DFT results

Q: What does rev-vdW-DF2 give for an ordered monolayer of the thiol C11H25NS (R-SH → RS* + ½ H2, R = 11-aminoundecyl) on bare Cu(111) substrate (molecules packed at 4.55 per nm², 1 to a cell) (remark: this kind of calculation missed its lab check; without the metal adatoms that real thiolates bind; such tilts were far too large)?
A: The tail tilt angle θ from the surface normal is 39 degrees.

Task: estimate the rev-vdW-DF2 result for an ordered monolayer of the carboxylic acid C19H38O2 (R-COOH → RCOO* + H*, R = octadecyl, H* on a surface anion) on bare m-HfO2(001) surface (molecules packed at 3.79 per nm², 1 to a cell) (remark: this kind of calculation missed its lab check; such tilts were far too large; includes a rearrangement of the surface).
Answer: tail tilt angle θ from the surface normal 49 degrees

Q: What does rev-vdW-DF2 give for an ordered monolayer of the carboxylic acid C12H24O3 (R-COOH → RCOO* + ½ H2, R = 11-hydroxyundecyl) on bare W(110) substrate (molecules packed at 3.54 per nm², 1 to a cell) (remark: this kind of calculation missed its lab check; such tilts were far too large; a carboxylate has bent over, and binds through its carbon too)?
A: The tail tilt angle θ from the surface normal is 54 degrees.

Task: estimate the rev-vdW-DF2 result for an ordered monolayer of the thiol C12H23F3S (R-SH → RS* + ½ H2, R = 12,12,12-trifluorododecyl) on bare Mo(110) (4.77 molecules per nm², 1 per cell) (remark: this kind of calculation missed its lab check; such tilts were far too large).
Answer: tail tilt angle θ from the surface normal 34 degrees

Task: estimate the rev-vdW-DF2 result for an ordered monolayer of the amine C12H27N (R-NH2 → RNH2*, R = dodecyl) on bare Ru(0001) substrate (molecules packed at 3.97 per nm², 1 to a cell) (remark: this kind of calculation missed its lab check; such tilts were far too large).
Answer: tail tilt angle θ from the surface normal 47 degrees

Q: What does rev-vdW-DF2 give for an ordered monolayer of the thiol C6H5F9S (R-SH → RS* + ½ H2, R = 1H,1H,2H,2H-perfluorohexyl) on bare Ag(111) substrate (molecules packed at 2.32 per nm², 1 to a cell) (remark: this kind of calculation missed its lab check; without the metal adatoms that real thiolates bind; such tilts were far too large)?
A: The tail tilt angle θ from the surface normal is 64 degrees.

Task: estimate the rev-vdW-DF2 result for an ordered monolayer of the phosphonic acid C11H25O3P (R-PO(OH)2 → RPO3H* + H*, R = undecyl, H* on a surface anion) on bare m-WO3(001) surface (molecules packed at 1.84 per nm², 1 to a cell) (remark: this kind of calculation missed its lab check; such tilts were far too large; protons moved, so the layer isn't quite the equation's product).
Answer: tail tilt angle θ from the surface normal 70 degrees

Q: What does rev-vdW-DF2 give for an ordered monolayer of the alcohol C18H38O (R-OH → RO* + H*, R = octadecyl, H* on a surface anion) on bare α-Al2O3(0001) (2.56 molecules per nm², 1 per cell) (remark: this kind of calculation missed its lab check; such tilts were far too large)?
A: The tail tilt angle θ from the surface normal is 63 degrees.

Task: estimate the rev-vdW-DF2 result for an ordered monolayer of the silanetriol C8H20O3Si (O-H* + R-Si(OH)3 → O-Si(OH)2R* + H2O, R = octyl) on β-Si3N4(0001) with 6.0 OH and 6.0 NH per nm² (2 molecules per nm², 1 per cell) (remark: this kind of calculation missed its lab check; such tilts were far too large; the silanes aren't cross-linked).
Answer: tail tilt angle θ from the surface normal 71 degrees

Q: What does rev-vdW-DF2 give for an ordered monolayer of the amine C8H19N (R-NH2 → RNH2*, R = octyl) on bare monoclinic ZrO2(-111) (2.25 molecules per nm², 1 per cell) (remark: this kind of calculation missed its lab check; such tilts were far too large)?
A: The tail tilt angle θ from the surface normal is 71 degrees.

Task: estimate the rev-vdW-DF2 result for an ordered monolayer of the amine C6H7N (R-NH2 → RNH2*, R = phenyl) on bare TiN(100) surface (molecules packed at 3.74 per nm², 1 to a cell) (remark: this kind of calculation missed its lab check; such tilts were far too large).
Answer: tail tilt angle θ from the surface normal 44 degrees

Task: estimate the rev-vdW-DF2 result for an ordered monolayer of the thiol C8H18S (R-SH → RS* + ½ H2, R = octyl) on bare Rh(111) substrate (molecules packed at 4.02 per nm², 1 to a cell) (remark: this kind of calculation missed its lab check; such tilts were far too large).
Answer: tail tilt angle θ from the surface normal 47 degrees

Q: What does rev-vdW-DF2 give for an ordered monolayer of the sulfonic acid C4H10O3S (R-SO3H → RSO3* + ½ H2, R = butyl) on bare Co(0001) substrate (molecules packed at 4.76 per nm², 1 to a cell) (remark: this kind of calculation missed its lab check; such tilts were far too large)?
A: The tail tilt angle θ from the surface normal is 32 degrees.

Task: estimate the rev-vdW-DF2 result for an ordered monolayer of the thiol C10H5F17S (R-SH → RS* + H*, R = 1H,1H,2H,2H-perfluorodecyl, H* on a surface anion) on bare Cu2O(111) (1.61 molecules per nm², 1 per cell) (remark: this kind of calculation missed its lab check; such tilts were far too large; a non-stoichiometric surface may be more stable; includes a rearrangement of the surface).
Answer: tail tilt angle θ from the surface normal 71 degrees

Task: estimate the rev-vdW-DF2 result for an ordered monolayer of the thiol C8H18S (R-SH → RS* + H*, R = octyl, H* on a surface anion) on bare rutile TiO2(110) (2.61 molecules per nm², 1 per cell) (remark: this kind of calculation missed its lab check; sensitive to the slab's thickness; such tilts were far too large).
Answer: tail tilt angle θ from the surface normal 65 degrees

Q: What does rev-vdW-DF2 give for an ordered monolayer of the carboxylic acid C13H26O2 (R-COOH → RCOO* + ½ H2, R = dodecyl) on bare Ta(110) substrate (molecules packed at 4.35 per nm², 1 to a cell) (remark: this kind of calculation missed its lab check; such tilts were far too large; a carboxylate has bent over, and binds through its carbon too)?
A: The tail tilt angle θ from the surface normal is 34 degrees.

Q: What does rev-vdW-DF2 give for an ordered monolayer of the carboxylic acid C19H38O2 (R-COOH → RCOO* + ½ H2, R = octadecyl) on bare Au(111) (4.58 molecules per nm², 1 per cell) (remark: this kind of calculation missed its lab check; such tilts were far too large; without the herringbone reconstruction)?
A: The tail tilt angle θ from the surface normal is 38 degrees.